1. Sr8Cu7HgF32 [Immm, #71]: r2SCAN+U bulk modulus K 72 GPa
2. Mg2CdTe3 [Cc, #9]: HSE06 calculated band gap 2.65 eV
3. Ag8Cd4Ge3NbTe12Se4(001) surface [Cm, #8]: r2SCAN+rVV10 E_surf 0.37 J m⁻²
4. Sc3Hf2Sb3(10-10) surface [P63/mcm, #193]: r²SCAN E_surf 1.21 J m⁻²
5. Ag3InGa2Se6 [I-4, #82], magnesium incorporated on the silver sublattice: a hydrogen-like model (on r2SCAN+rVV10's band mass) (remark: a hydrogen-like estimate) depth of the donor charge transition level from the CBM 0.01 eV, trap depth of the deepest defect level, relative to the nearest band edge 0.01 eV
6. alpha-MnMoO4 [C2/m]: r2SCAN+rVV10 total magnetic moment per atom 0.00 μB per atom
7. K2Y2Bi2S [I4/mmm, #139]: r2SCAN+rVV10 ΔE_f -1.24 eV/atom
8. L12 CoNi3 [Pm-3m], (110) surface: r²SCAN electron work function 4.55 eV
9. Y5Ni2Te2(010) surface [Cmcm, #63], nonmagnetic calculation: r²SCAN E_surf 0.81 J m⁻²
10. La12Ag3InGe4S28 [P3], (01-11) surface: r²SCAN E_surf 0.51 J m⁻²
11. Th2Hg [I4/mcm, #140]: r²SCAN total magnetic moment per atom 0.00 μB per atom
12. Ba2Pd3(010) surface [Cmce, #64]: r²SCAN meta-GGA (r2SCAN) adsorption energy for *H -0.55 eV, meta-GGA (r2SCAN) adsorption energy for *O -1.73 eV, E_ads(H) − E_ads(O) (r2SCAN) 1.18 eV
13. Rb2CdGeTe4 [I-42m, #121]: HSE06 calculated band gap 1.41 eV
14. Sr3WN4 [Pmn21, #31], neutral nitrogen vacancy, at the N-rich extreme: r²SCAN formation energy E_f 3.07 eV
15. RbLaW2O8 (rubidium lanthanum tungstate) [C2/m, #12]: r²SCAN shear modulus G 37 GPa, E 98 GPa
16. AgCd2InS4 [Pmn21], (110) surface: HSE06, as a correction to r2SCAN+rVV10 ionisation potential at the HSE06 level 6.44 eV, hybrid-functional (HSE06) electron affinity at the most stable facet 4.49 eV